Computed values

At the PBE+U level, Ba2LuMn3O7 (Pmmm, orthorhombic) shows a magnetic moment of 1.04 μ_B/atom.
At the r2SCAN level, Y5Al3N8 (C2/m, monoclinic) shows a CBM effective mass of 0.34 mₑ.
At the PBE level, Sc3Ta3Cd2 (P-4m2) (+2% biaxial strain in the (100) plane) shows a lattice parameter c of 8.666 Å, a crystal density of 9.114 g/cm3, a mean nearest-neighbor separation of 2.981 Å, a shortest bond length from Ta to its first coordination sphere of 2.919 Å, a maximum first-shell bond length around tantalum of 3.238 Å and a strain component in the direction normal to (100) of -2.180 %.
According to PET-MAD-S 1.6 (machine-learned potential), NbMoN2 (P3m1, trigonal) has an elastic constant C44 of 28.73 GPa.
At the MACE-MPA-0 (machine-learned potential) level, CdZn4S4Se (R3m, rhombohedral) shows an elastic constant C44 of 21.34 GPa.
At the SevenNet-l3i5 (machine-learned potential) level, ReTeMoO9 (Amm2) shows a lowest Γ-point phonon frequency excluding acoustic modes (imaginary reported as negative) of -235.0 cm^-1.
At the PBEsol level, FeCoO2 (P3m1, trigonal) (+1.5% uniaxial strain along [0001], other dimensions held) shows a mean nearest-neighbor separation of 2.107 Å, a shortest bond length from Co to its first coordination sphere of 2.093 Å and a maximum first-shell bond length around cobalt of 2.136 Å.
At the LDA level, TiTaSe2Te2 (P-6m2, hexagonal) shows a N(E) within ~0.2 eV of E_F of 0.762 states/eV per atom.
According to PBEsol+D3(BJ), CdAl2Se4 (Fd-3m) (remark: doubtful: it includes the strain energy of another functional's geometry) has a formation energy per atom of -0.71 eV per atom.
At the PBE level, TaPtS2Se2 (P-3m1, trigonal) (on the lattice of VPtS2Se2) shows a N(E) within ~0.2 eV of E_F of 0.346 states/eV per atom.
According to MACE-MPA-0 (machine-learned potential), Mg2GeO2Se2 (Cm, monoclinic) has a cell volume per atom of 21.1 Å³/atom.
At the PET-OMat-S (machine-learned potential) level, Ti3SnO8 (R-3, rhombohedral) shows a cell volume per atom of 10.2 Å³/atom.